Calculations on a loss peak (mostly the O-H stretch of hydrogen-bonded OH bonded to two Hf) in the infrared difference spectrum (after less before, reacting groups only, field normal to the surface, 20 cm-1 line width) of the step O-H* + HfBr4 → O-HfBr3* + HBr on hydroxylated m-HfO2(-111) (2.3 terminal OH and 2.3 μ-OH per nm²) (A_cell = 1.3 nm²) with r²SCAN+rVV10 (remark: such values missed their lab check in r2SCAN+rVV10; the product may have lower forms) yield a harmonic wavenumber of 3110 cm-1.

Calculations on the band of the antisymmetric N-C stretch of CH3 bonded to N (mixed with the skeletal bend at Si bonded to C, two N and O; rock of CH3 bonded to N; one mode per cell) at the reacting site after the step O-H* + SiMe2(NMe2)2 → O-SiMe(NMe2)2* + CH4 on amorphous SiO2 with 4.1 OH per nm² (1.5 nm² cell) with r²SCAN+rVV10 (remark: such values missed their lab check in r2SCAN+rVV10; one small patch, and a learned potential made the glass; the product may have lower forms) yield a harmonic wavenumber of 1200 cm-1.

Calculations on the band of the Ge-N stretch of N bonded to two C and Ge (mixed with the skeletal bend at N bonded to two C and Ge; one mode per cell) at the reacting site after the step Ge-H* + SiMe3(NMe2) → Ge-NMe2* + SiHMe3 on Ge(100)-(2×1):H with one H bonded to each Ge of every dimer (A_cell = 1.3 nm²) with rev-vdW-DF2 (remark: the product may have lower forms) yield a harmonic wavenumber of 540 cm-1.

Calculations on the band of the antisymmetric N-H stretch of NH2 bonded to Mo (one mode per cell) at the reacting site after the step N-MoCl4* + NH3 → N-MoCl3(NH2)* + HCl (earlier: MoCl5 binds at N-H and loses Cl as HCl; one surface proton had also moved) on β-Si3N4(0001) with surface densities of 6.0 nm⁻² for NH2 and 6.0 nm⁻² for NH (A_cell = 1.5 nm²) with PBEsol (remark: such values missed their lab check in r2SCAN+rVV10; the product may have lower forms) yield a harmonic wavenumber of 3488 cm-1.

Calculations on interstitial hydrogen next to copper-site sodium in Cu2O [#224] (charge 0, C1 but nearly Cs symmetry, local vibrational mode: the highest of 3) with RPBE at r²SCAN's lattice yield a harmonic wavenumber of 1133 cm-1.

With rev-vdW-DF2, we obtain for the band of the Ge-Si stretch of SiH bonded to two Cl and Ge (mixed with the motion of the slab's own bonds; one mode per cell) at the reacting site after the step SiH2Cl2(g) → SiHCl2* + H* (at the two atoms of one dimer (bare Si and bare Ge)) on clean Si(001)-2×1 (2.4 nm² cell) (remark: the product may have lower forms) a harmonic wavenumber of 345 cm-1.

With RPBE at r²SCAN's lattice, we obtain for an oxygen self-interstitial next to aluminum-site carbon in corundum (Al2O3) (charge +2, C1 symmetry, local vibrational mode: the highest of 5) (remark: its lab check passed, but had no case like this) a harmonic wavenumber of 1133 cm-1.

Calculations on gaseous PbOCl⁺ (singlet, rearranged, cation of: chlorooxolead) with ωB97X-D3(BJ) yield a harmonic wavenumber (mode 1 of 3 in ascending order) of 191 cm-1, a harmonic wavenumber (mode 2 of 3 in ascending order) of 536 cm-1 and a harmonic wavenumber (mode 3 of 3 in ascending order) of 744 cm-1.

Calculations on gaseous GaF3⁺ (doublet, cation of: gallium trifluoride) with ωB97X-D3(BJ) yield a harmonic wavenumber (mode 1 of 6 in ascending order) of 96 cm-1, a harmonic wavenumber (mode 2 of 6 in ascending order) of 156 cm-1, a harmonic wavenumber (mode 3 of 6 in ascending order) of 328 cm-1, a harmonic wavenumber (mode 4 of 6 in ascending order) of 387 cm-1, a harmonic wavenumber (mode 5 of 6 in ascending order) of 641 cm-1 and a harmonic wavenumber (mode 6 of 6 in ascending order) of 858 cm-1.

With PBEsol at r²SCAN's lattice, we obtain for silicon-site boron in zircon-type HfSiO4 (charge -1, D2d symmetry, local vibrational mode: the highest of 3, in a phonon gap) (remark: its lab check passed, but had no case like this) a harmonic wavenumber of 822 cm-1.

Calculations on magnesium-site sodium next to magnesium-site boron in MgO (charge 0, Cs symmetry, local vibrational mode: the 2nd highest of 4) with RPBE at r²SCAN's lattice (remark: its lab check passed, but had no case like this) yield a harmonic wavenumber of 1072 cm-1.

With r²SCAN+rVV10, we obtain for the band of the O-H stretch of OH bonded to three In (one mode per cell) at the reacting site after the step O-H* + MoO2Cl2 → O-MoO2Cl* + HCl on hydroxylated bixbyite In2O3(111), with 3.4 bridging OH per nm² (1.8 nm² cell) (remark: such values missed their lab check in r2SCAN+rVV10; the product may have lower forms) a harmonic wavenumber of 3788 cm-1, an anharmonic wavenumber (Morse estimate) of 3601 cm-1 and a harmonic wavenumber with D in place of H of 2758 cm-1.

Calculations on gaseous MgFCl⁻ (doublet, anion of: chlorofluoromagnesium) with ωB97X-D3(BJ) yield a harmonic wavenumber (mode 1 of 3 in ascending order) of 148 cm-1, a harmonic wavenumber (mode 2 of 3 in ascending order) of 350 cm-1 and a harmonic wavenumber (mode 3 of 3 in ascending order) of 610 cm-1.

Calculations on gaseous MoH2F (name: fluorodihydridomolybdenum) with ωB97X-D3(BJ) yield a harmonic wavenumber (mode 1 of 6 in ascending order) of 307 cm-1, a harmonic wavenumber (mode 2 of 6 in ascending order) of 463 cm-1, a harmonic wavenumber (mode 3 of 6 in ascending order) of 615 cm-1, a harmonic wavenumber (mode 4 of 6 in ascending order) of 687 cm-1, a harmonic wavenumber (mode 5 of 6 in ascending order) of 1903 cm-1 and a harmonic wavenumber (mode 6 of 6 in ascending order) of 1933 cm-1.

With RPBE at r²SCAN's lattice, we obtain for interstitial H in zinc-blende SiGe [F-43m] (an ordered alloy, charge -1, C3v symmetry, local vibrational mode: the 2nd highest of 3, a bend or wag of H across its bond to Si, 2-fold degenerate) a harmonic wavenumber (64-site cell, one k-point) of 799 cm-1.

With ωB97X-D3(BJ), we obtain for gaseous Ru(O)H (name: hydridooxoruthenium) a harmonic wavenumber (mode 1 of 3 in ascending order) of 591 cm-1, a harmonic wavenumber (mode 2 of 3 in ascending order) of 1001 cm-1 and a harmonic wavenumber (mode 3 of 3 in ascending order) of 2066 cm-1.

Calculations on gaseous TaHCl⁺ (triplet, cation of: chlorohydridotantalum) with ωB97X-D3(BJ) yield a harmonic wavenumber (mode 1 of 3 in ascending order) of 441 cm-1, a harmonic wavenumber (mode 2 of 3 in ascending order) of 514 cm-1 and a harmonic wavenumber (mode 3 of 3 in ascending order) of 2007 cm-1.

Calculations on N on Se's site next to Ta on W's site in 2H-WSe2 [P63/mmc] (2H polytype, at the measured lattice, charge -1, Cs symmetry, local vibrational mode: the 3rd highest of 4) with HSE06 yield a harmonic wavenumber of 546 cm-1.

With PBEsol at r²SCAN's lattice, we obtain for interstitial H next to interstitial H in zinc-blende GaAs [F-43m] (charge 0, Cs but nearly D2d symmetry, local vibrational mode: the 3rd highest of 4, mainly a rattling of the whole H2 molecule) a harmonic wavenumber (64-site cell, one k-point) of 694 cm-1.

With RPBE at r²SCAN's lattice, we obtain for a carbon self-interstitial next to carbon-site boron in 4H-SiC (4H polytype, charge -1, Cs symmetry, local vibrational mode: the 3rd highest of 3 found about its light atoms, in a phonon gap) (remark: its lab check passed, but had no case like this) a harmonic wavenumber of 640 cm-1.

With r²SCAN+rVV10, we obtain for the band of the C-H stretch of CH3 bonded to N (the 3rd highest in wavenumber of 3 such; one mode per cell) at the reacting site after the step N-H* + Hf(NMe2)4 → N-Hf(NMe2)3* + HNMe2 on AlN(10-10) with all Al on-top sites singly occupied by NH2 and all N on-top sites by H (A_cell = 0.9 nm²) (remark: noisy force constants; the product may have lower forms) a harmonic wavenumber of 2878 cm-1, an anharmonic wavenumber (Morse estimate) of 2747 cm-1 and a harmonic wavenumber with D in place of H of 2078 cm-1.

Calculations on gaseous NbO2⁺ (singlet, cation of: niobium dioxide) with ωB97X-D3(BJ) yield a harmonic wavenumber (mode 1 of 3 in ascending order) of 404 cm-1, a harmonic wavenumber (mode 2 of 3 in ascending order) of 1068 cm-1 and a harmonic wavenumber (mode 3 of 3 in ascending order) of 1132 cm-1.

With ωB97X-D3(BJ), we obtain for gaseous Sb4⁺ (doublet, cation of: tetraantimony) a harmonic wavenumber (mode 1 of 6 in ascending order) of 111 cm-1, a harmonic wavenumber (mode 2 of 6 in ascending order) of 132 cm-1, a harmonic wavenumber (mode 3 of 6 in ascending order) of 151 cm-1, a harmonic wavenumber (mode 4 of 6 in ascending order) of 221 cm-1, a harmonic wavenumber (mode 5 of 6 in ascending order) of 221 cm-1 and a harmonic wavenumber (mode 6 of 6 in ascending order) of 278 cm-1.

With ωB97X-D3(BJ), we obtain for gaseous RhOBr (name: bromooxorhodium) a harmonic wavenumber (mode 1 of 3 in ascending order) of 108 cm-1, a harmonic wavenumber (mode 2 of 3 in ascending order) of 287 cm-1 and a harmonic wavenumber (mode 3 of 3 in ascending order) of 1014 cm-1.